* (100) Y2Pt6Si surface (space group C2/m), thickness t = 9.3 Å: HSE06 hybrid DFT (remark: doubtful: it includes the strain energy of another functional's geometry) surface energy σ 1.7 J m⁻²
* (110) AuInSn surface (space group F-43m), thickness t = 7.0 Å: HSE06 hybrid DFT (remark: doubtful: it includes the strain energy of another functional's geometry) surface energy σ 0.6 J m⁻²
* (11-20) Hf2WTiC4 surface (space group R3m), thickness t = 6.3 Å: HSE12s (remark: doubtful: it includes the strain energy of another functional's geometry) surface energy σ 3.5 J m⁻²
* SrSnS2 (space group P21/m), (100) surface, 8.4 Å film: DFT (PBEsol) surface energy σ 0.5 J m⁻²
* (11-20) Mg4PtSi2 surface (space group R-3m), thickness t = 6.6 Å: HSE06 hybrid DFT (remark: doubtful: it includes the strain energy of another functional's geometry) surface energy σ 0.9 J m⁻²
* (001) rock salt plutonium monoantimonide surface, thickness t = 12.3 Å: optB86b-vdW (remark: doubtful: it includes the strain energy of another functional's geometry) surface energy σ 0.9 J m⁻²
* (100) B19 TiPd surface, thickness t = 6.8 Å: HSE12s (remark: doubtful: it includes the strain energy of another functional's geometry) surface energy σ 1.9 J m⁻²
* ScIrGa2 (space group Cmcm), (110) surface, 3.8 Å film: rev-vdW-DF2 (remark: doubtful: it includes the strain energy of another functional's geometry) surface energy σ 1.7 J m⁻²
* SrSb2 (space group P21/m), (010) surface, 13.0 Å film: PET-MAD-S 1.6 (machine-learned potential) surface energy σ 0.6 J m⁻²
* CoPt2Ni (space group R-3m), (10-10) surface, 7.7 Å film: r2SCAN meta-GGA surface energy σ 2.1 J m⁻²
* (100) RuWO5 surface (space group Pmma), thickness t = 5.8 Å: rev-vdW-DF2 (remark: doubtful: it includes the strain energy of another functional's geometry) surface energy σ 1.1 J m⁻²
* (11-20) ZrAgAl surface (space group P-6m2), thickness t = 6.7 Å: r²SCAN+rVV10+SOC (remark: doubtful: it includes the strain energy of another functional's geometry) surface energy σ 1.9 J m⁻²
* KTlCl4 (space group I41/a), (001) surface, 11.3 Å film: HSE06 hybrid DFT surface energy σ 0.1 J m⁻²
* BaPdGeSi2 (space group I4mm), (100) surface, 8.8 Å film: r²SCAN+rVV10 (remark: doubtful: it includes the strain energy of another functional's geometry) surface energy σ 1.0 J m⁻²
* (11-20) TaW2MoN4 surface (space group P-6m2), thickness t = 5.7 Å: PET-OMat-S (machine-learned potential) surface energy σ 1.9 J m⁻²
* (110) VMnAl2 surface (space group F-43m), thickness t = 8.3 Å: DFT (PBEsol) (remark: doubtful) surface energy σ 2.2 J m⁻²